Q: What does r2SCAN+U+rVV10 give for trigonal Cl6KNiSc [P312]?
A: The electric field gradient (EFG) V_zz at chlorine nuclei is -6.95 ×10²¹ V/m², the EFG asymmetry parameter η at the Cl site is 0.60, the absolute value of eQV_zz/h at the chlorine nucleus is 13.7 MHz and the highest ν_NQR(Cl) is 7.27 MHz.

Q: What does DFT (r2SCAN) give for orthorhombic Ag3LaY [Cmcm]?
A: The electric field gradient (EFG) V_zz at lanthanum nuclei is 7.30 ×10²¹ V/m², the EFG asymmetry parameter η at the La site is 0.30, the absolute value of eQV_zz/h at the lanthanum nucleus is 36.4 MHz, the highest ν_NQR(La) is 7.72 MHz, the electric field gradient (EFG) V_zz at yttrium nuclei is -0.61 ×10²¹ V/m² and the EFG asymmetry parameter η at the Y site is 0.58.

Q: What does r2SCAN+rVV10 give for rhombohedral Cs2HgRb2Sb2 [R-3m]?
A: The electric field gradient (EFG) V_zz at cesium nuclei is 0.99 ×10²¹ V/m², the EFG asymmetry parameter η at the Cs site is 0.00, the absolute value of eQV_zz/h at the cesium nucleus is 0.082 MHz, the highest ν_NQR(Cs) is 0.018 MHz, the electric field gradient (EFG) V_zz at rubidium nuclei is 5.48 ×10²¹ V/m² and the EFG asymmetry parameter η at the Rb site is 0.00.

Task: estimate the r2SCAN+rVV10 result for monoclinic ClPrS [P2_1/c].
Answer: electric field gradient (EFG) V_zz at sulfur nuclei -0.95 ×10²¹ V/m², EFG asymmetry parameter η at the S site 0.96, absolute value of eQV_zz/h at the sulfur nucleus 1.60 MHz, highest ν_NQR(S) 0.914 MHz, electric field gradient (EFG) V_zz at chlorine nuclei -4.55 ×10²¹ V/m² and EFG asymmetry parameter η at the Cl site 0.78